PBEsol on HSE06 geometries gives a Si vacancy with added H (charge 0; spin moment 1 μB; 2.7 Å into the Si0.75Ge0.25 from the Si0.75Ge0.25/SiO2 interface at the channel's upper face; nearest its centre are H at 0.6 Å, Si at 2.0 Å and Si at 2.2 Å) in a stack of HfO2/SiO2 on Si0.75Ge0.25(001) strained to Si (remark: atoms' shifts narrowly missed their lab check; one small model of the interface; the alloy is an ordered stand-in) a defect-induced Si 2p XPS binding energy shift in the initial-state approximation for the one atom of the higher-valued of 2 types located 3.6 Å from the center of the defect of 0.36 eV, an initial-state Si 2p binding energy shift due to the defect, for a single atom 3.7 Å from the defect centre of -0.10 eV, an initial-state Ge 2p binding energy shift due to the defect, for a single atom 3.7 Å from the defect centre of 0.08 eV, an initial-state Si 2p binding energy shift due to the defect, for a single atom 3.8 Å from the defect centre of 0.07 eV, an initial-state Si 2p binding energy shift due to the defect, for a single atom 3.9 Å from the defect centre of 0.03 eV and a mean defect-induced chemical shift of the silicon 2p binding energy (initial state, 2 atoms at 4.1 Å from the defect centre) of -0.11 eV.
r2SCAN predicts that the (101) vanadium trialuminide surface [I4/mmm] (D022 structure, 17.0 Å slab, with a stepped cut in a cell of 4.89 × 7.21 Å at 74°) (remark: r2SCAN probably overstates the clean faces' magnetism) has a work function φ of 4.16 eV.
r2SCAN ΔSCF on r2SCAN+rVV10 geometries predicts that a C atom (bonded to O and Co; one of 2 alike) of intact adsorbed CoCp(CO)2 on clean GaAs(110) (at a coverage of 0.74/nm²) (remark: its lab check passed, but had no case like this; less sure, as electrons probably drifted into a level that the hole pulls down) has a C 1s binding energy (referenced to the vacuum level of the adsorbate-free surface, calibrated to one measured line) of 292.47 eV.
r2SCAN+rVV10 on rescaled r2SCAN geometries predicts that O bound to the Co vacancy in cobalt disilicide [Fm-3m] (O in 2-fold Si coordination) (remark: not checked against measurements) has a binding energy E_b between the vacancy and the O interstitial (zero-point vibrations omitted, positive if binding is favourable) of 1.20 eV and a zero-point-corrected vacancy binding energy E_bind of interstitial O (ZPE from r2SCAN, positive when binding is favorable) of 1.20 eV.
r2SCAN+rVV10 gives a surface Al atom (bonded to 7 Al, and to C of the adsorbate; 0.2 Å above the adsorbate-free surface's top heavy atom) beside the adsorbed product of the step OMe* → H2C=O* + H* (earlier: OMe is adsorbed alone) on bare Al(111) (coverage 0.91 per nm²) (remark: the product may have lower forms) a lower end of the Al–Al bond-length range of 2.66 Å, a longest Al–Al bond of 2.98 Å and an Al–C bond length to the adsorbate of 2.01 Å.
r2SCAN+rVV10 on rescaled r2SCAN geometries gives interstitial P in PtAl2 [Fm-3m] (most stable site, P takes a site of Pt and pushes that atom out, P next to 8 Al, host Pt displaced off the lattice sites, P taken from P2 gas) (remark: not checked against measurements; the lowest interstitial has a host atom off its site, which may take a high barrier to reach; in the undisturbed crystal it would dissolve less, bind to vacancies much more strongly and perhaps move faster) an E_sol (no ZPE) of -1.16 eV and an energy of solution corrected for zero-point vibrations using r2SCAN frequencies of -1.14 eV.
r2SCAN ΔSCF on r2SCAN+rVV10 geometries gives a C atom (in C2H5O; bonded to 2 H, O and C) of the adsorbed product of the step OH* + EtOH → OEt* + H2O on bixbyite (Ia-3) In2O3 with a hydroxylated (111) face carrying bridging OH at an areal density of 3.4 nm⁻² (at a coverage of 0.56/nm²) (remark: not checked against measurements; the product may have lower forms) a C 1s binding energy shift relative to the C bonded to 2 H, O and C in ethanol vapor of -1.83 eV, an initial-state part of the C 1s shift (relative to C bonded to 2 H, O and C in gaseous EtOH) of -0.17 eV and a final-state (screening) part of the C 1s shift (relative to C bonded to 2 H, O and C in gaseous EtOH) of -1.66 eV.
r2SCAN+rVV10 predicts that Co replacing As (CoAs) in alpha-arsenic triselenide (4e position, CN = 3 (Se), average neighbour distance 2.42 Å) has a number of singly occupied orbitals in the -1 charge state of 3 and a μ_Co in the PAW sphere at defect charge state q = -1 of 2.32 Bohr magnetons.
HSE06 predicts that N replacing O (NO) in anatase titanium dioxide [I41/amd] (total magnetic moment 1 μB for q = +4 and 2 μB for q = +3, metastable configuration at q = +4) (remark: it has rearranged away from the named sites; one charge is never the lowest (negative U); from an extrapolated curve; such values missed their lab check) has a reorganisation energy λ for q = +3, starting at the q = +4 equilibrium geometry of 3.88 eV.
transition-state theory on r2SCAN+rVV10 predicts that the reaction O-Ni(C5H5)* + H2S → O-Ni(SH)* + CpH (co-reactant's ligand exchange; following O-H* + NiCp2 → O-Ni(C5H5)* + CpH; the grafted Ni is bonded to one O of the surface) on α-cristobalite SiO2(101) with 4.9 single silanols per nm² (1.63 nm² cell) (remark: this method missed its lab check on barriers; a spin crossing wasn't calculated; the products lie above the transition state) has a log10 of the gas-surface reaction rate in s⁻¹ per free site at a reactant gas pressure of 1 Torr and 100 °C of -3.7, a log10 of the gas-surface reaction rate in s⁻¹ per free site at a reactant gas pressure of 1 Torr and 200 °C of -2.7, a log10 of the gas-surface reaction rate in s⁻¹ per free site at a reactant gas pressure of 1 Torr and 300 °C of -2.0, a log10 of the gas-surface reaction rate in s⁻¹ per free site at a reactant gas pressure of 1 Torr and 400 °C of -1.5, a lg(k/s⁻¹), adsorbed state → TS, at 100 °C of 0.9 and a lg(k/s⁻¹), adsorbed state → TS, at 200 °C of 3.4.
binary-encounter-Bethe (BEB) theory on Hartree-Fock orbitals with an ωB97M-V threshold gives gaseous FeO (name: iron monoxide) (remark: not checked against measurements; its ionization threshold is unsure) an electron-impact TICS at 10 eV of 0.223 Å², an electron-impact TICS at 12 eV of 0.548 Å² and an electron-impact TICS at 15 eV of 1.13 Å².
HSE06 predicts that extra O atom at an interstitial site near the amorphous ZrO2/amorphous Al2O3 interface (host a-ZrO2, depth from interface 2: 3.2 Å, bonded neighbors: 2 O at q = +2, 3 Zr at q = -2) (remark: one site in one model; this method missed its lab check; includes rebonding) has a ΔQ between the relaxed geometries of charge states 0 and -2 of 9.2 amu^½ Å.
HSE06 on r2SCAN geometries predicts that an O atom (bonded to 1 In and 3 Zn at 1.94 to 2.15 Å) in amorphous InGaZnO_x (In/Ga/Zn molar ratio 1/1/2) (melt-quench model no. 8, without defects) (remark: such values missed their lab check; a learned potential made the glass) has a nuclear quadrupole coupling constant C_Q of ¹⁷O of 3.22 MHz.
r2SCAN + Landauer transport gives substitutional Ni on Al sites at the Σ3 (111)[1-10] STGB in CsCl-structured RuAl (1.62 solutes per nm² of boundary) (remark: this method missed its lab check on pure metals' clean boundaries; may not be converged; its magnetic state is unsure) a RA_doped − RA_clean of 0.32 fΩ m², a RA product of 1.83 fΩ m², a mean electron reflectivity of 71.7 % and a Landauer G/A of 0.3927 ×10¹⁵ S/m².
RPBE//rev-vdW-DF2 predicts that Ti(N(CH3)2)4* -> Ti(N(CH3)2)3* + N(CH3)2* on Si-terminated C54-TiSi2(111) with 5.5×10¹⁴ I cm⁻² preadsorbed (1.82 nm² surface supercell) (remark: the barrier may be too high, as the path starts above the reactants' lowest state; the layer rearranges into a higher form than its reference, and a lower one may exist; the clean surface was searched harder than the layer; it binds differently on the clean surface) has a difference in gas-referenced transition-state energy between the covered and clean surfaces (covered − clean) of 1.18 eV.
rev-vdW-DF2 predicts that the elementary step HCHO* → CH2* + O* on the Rh(111) surface precovered by 2.5 Me-amd nm⁻² (1.57 nm² cell, Me-amd: N,N'-dimethylacetamidinate) (remark: this method missed its lab check on clean surfaces' barriers) has an intrinsic activation energy of the surface step, from the adsorbed reactant of 1.16 eV and an E_a,rev (from separately adsorbed products) of 1.38 eV.
HSE06 predicts that the La–H complex (La_Zr–H_i) in monoclinic zirconia [P21/c] (charge -1, spin 1/2, about C1 symmetry, nucleus: H with 1 O at 0.98 Å and 2 Zr at 2.37 to 2.49 Å, part of the defect, 2.37 Å from the atom with the most spin) (remark: this charge is never the stable one) has a ¹H A-tensor principal component of least magnitude of 19.1 MHz, an intermediate-magnitude principal value of the ¹H hyperfine tensor of 20.4 MHz and a largest-magnitude eigenvalue of A(¹H) of 27.6 MHz.
r2SCAN-D4/SMD//B3LYP-D4 predicts that the transformation of Cl2 plus Si(OH)2(SiH3)2 into SiCl(OH)2(SiH3) plus SiH3Cl under aqueous conditions (1 M undissociated species in pure water, implicit solvent only) (remark: checked against only a few measurements) has a reaction Gibbs energy Δ_rG at 25 °C of -390.3 kJ mol⁻¹.
PBEsol predicts that an ordered alloy formed by replacing 1 out of every 16 Mo atoms with Ir in molybdenum [Im-3m] (neutral Mo15Ir supercell, space group Pm-3m, uniaxial tension along [100], transverse stresses relaxed) has a true stress in tension at 1% strain of 3.50 GPa, a true stress in tension at 2.5% strain of 8.34 GPa, a true stress in tension at 5% strain of 15.3 GPa, a true stress in tension at 7.5% strain of 20.2 GPa, a true stress in tension at 10% strain of 23.0 GPa and a true stress in tension at 11.2% strain of 23.5 GPa.
HSE06 predicts that Sb replacing Hf (SbHf) in zircon-type hafnium silicate (μ_tot(q = +1) = 0 μB, μ_tot(q = 0) = 1 μB) (remark: one charge is never the lowest (negative U); from an extrapolated curve; such barriers missed their lab check, and real ones can be far lower) has a classical barrier for electron capture at charge state +1 (configuration-coordinate diagram) of 1.17 eV.
DD-RSH-CAM gives Sb on Al's site in luzonite Ga3AlAs4 [P-43m] (an ordered alloy) (remark: a charge may not be stable) a transition level ε(0/-) measured from the VBM of 1.82 eV and a transition level ε(0/-) measured down from the CBM of 0.07 eV.
ωB97M-V//r2SCAN+rVV10 predicts that Si(OEt)4 adsorbed on Si0.5Ge0.5(100), with OH on each dimer's Si and H on its Ge, on alternate sides of the row (not dissociated, surface concentration 0.82E14 cm-2) (remark: not checked against measurements; one random arrangement of the alloy) has an E_ads (negative for stable adsorption) of -1.09 eV.
TASK on r2SCAN+rVV10 geometries gives γ-InSe (R3m) with Si on 3.12% of the In sites (5.3×10²⁰ cm⁻³) (bulk layered crystal, periodic array of neutral dopants, site beside 3 Se and 1 In (in its layer's upper half, along z), at the undoped r2SCAN+rVV10 lattice, site symmetry 3m, no spin-orbit coupling) (remark: not checked against measurements; another form is close in energy, and other methods may prefer it) an rms electron–defect scattering matrix element of the dopant multiplied by supercell volume Ω, for q = 0.94 Å⁻¹ at 0.76 eV from the conduction band edge of 12 eV Å³.
r2SCAN+rVV10 predicts that the band of the bend of SiH bonded to three Si (4 modes per cell) at the reacting site after the step SiH2Cl2(g) → SiH2Cl* + Cl* (at two bonded surface atoms (bare Si and bare Ge)) on Si(110) surface with all other sites capped by H (1.3 nm² supercell) (remark: not checked against measurements; the product may have lower forms) has an infrared intensity I_⊥ (per cell, field perpendicular to the surface plane) of 1.5 km/mol.